formula; space group; experiment; functional; shear modulus [GPa]; Young's modulus [GPa]
InSc₄CaN₃; Cmcm; -; DFT (r2SCAN); 48; 122
Ni₂Co; P6₃/mmc; -; DFT (r2SCAN); 101; 263
In₃KAs₂Se₂; I4̄m2; -; r2SCAN+rVV10; 16; 42
Cu3AsS4; Pmn21; Cu3AsS4 (phase not stated): shear modulus = 47.5 GPa (298 K, ultrasound), Young's modulus = 132 GPa (298 K); DFT (r2SCAN); 37; 96
SbSeS₅; P1; -; r2SCAN+rVV10; 5; 12
Rh₂FeMn; Fm3̄m; -; DFT (r2SCAN); 102; 261
MgBi₂O₄; C2/m; -; DFT (r2SCAN); 35; 87
V₁₆Zn₆GdNaO₄₈; P1; -; DFT (r2SCAN); 38; 97
BiPbKTeO₆; P2₁; -; DFT (r2SCAN); 40; 103
LiAsTeO₆; P4₂nm; -; DFT (r2SCAN); 106; 264
Ga₄IrCsSb₂; P4/mmm; -; DFT (r2SCAN); 18; 47
Ni₄SmSi; Cmmm; -; DFT (r2SCAN); 72; 190
GaNi₂Si; Fm3̄m; -; DFT (r2SCAN); 40.5; 113
Heusler SnNbNi₂; -; -; DFT (r2SCAN); 47; 129
Mg₁₄ScY; P4/mmm; -; DFT (r2SCAN); 27; 67
AlTc₂Mo; Fm3̄m; -; DFT (r2SCAN); 100; 266
V₇Mg₃₂CuO₄₀; P4/m; -; r2SCAN+U; 123; 298
Sr₂NCl; R3̄m; -; DFT (r2SCAN); 33; 82
Nb₄ErSe₈; P6̄m2; -; r2SCAN+rVV10; 35; 90
ZrTe₄; P4/mcc; -; r2SCAN+rVV10; 25; 58
YTbLi₂Te₄; Cm; -; r2SCAN+rVV10; 23; 58
Ti₄Pb₅O₁₃; Pmmn; -; r2SCAN+rVV10; 42; 105
Os₂LaLi₂O₇; Cmc2₁; -; DFT (r2SCAN); 64; 166
Al₈Cu₉Rh; P3̄m1; -; DFT (r2SCAN); 51; 137
ZnCd₃O₄; R32; -; r2SCAN+rVV10; 14; 41
TaTi₃C₄; Pm3̄m; -; DFT (r2SCAN); 217; 520
TiHf₆ScN₁₀; P1̄; -; DFT (r2SCAN); 140; 339
KCaLaF6; Cmcm; -; DFT (r2SCAN); 31; 80
β-SO₃; -; -; DFT (r2SCAN); 6; 15
AlCoSi₂Te₆; R3; -; r2SCAN+rVV10; 20; 49
Dy₂Se₂S; Immm; -; r2SCAN+rVV10; 29; 74
Al2GeS4; P-3m1; -; r2SCAN+D4; 23; 57